First-principles data

formula & system & functional & remark & result \\
\hline
Mo(C6H6)2* on CO-precovered Mo(110), 9.1 CO nm⁻² & simulation cell of 1.75 nm² in the surface plane & optB88-vdW//rev-vdW-DF2 & the same calculation in rev-vdW-DF2 missed its lab check on clean surfaces; the program warned about an electronic state & E_ads (negative if bound) -2.17 eV; weakening of adsorption relative to the clean surface (positive if weaker) -0.31 eV \\
N2H4 adsorbed on Ru(0001) precovered with 5.9 Cl per nm² & 1.02 nm² cell & RPBE//rev-vdW-DF2 & the same calculation in rev-vdW-DF2 missed its lab check on clean surfaces & E_ads (negative if bound) -0.89 eV; weakening of adsorption relative to the clean surface (positive if weaker) -0.10 eV \\
CH3OH* on CO-precovered Ir(111), 3.9 CO nm⁻² & simulation cell of 1.03 nm² in the surface plane & r²SCAN+rVV10//rev-vdW-DF2 & the same calculation in rev-vdW-DF2 missed its lab check on clean surfaces & E_ads (negative if bound) -0.81 eV; weakening of adsorption relative to the clean surface (positive if weaker) 0.09 eV \\
Rh(CH2CHCH2)3 adsorbed on Rh(111) precovered with 7.6 CO per nm² & 1.57 nm² cell & r²SCAN+rVV10//rev-vdW-DF2 & the same calculation in rev-vdW-DF2 missed its lab check on clean surfaces; an adsorbed state may be short-lived; the slab's lower magnetic state isn't used & E_ads (negative if bound) -2.48 eV \\